DFT results

compound; space group; theory; hole mass (harmonic mean over directions) [m_e]
PbCdTe2; P3m1, No. 156; GGA-PBE; 0.520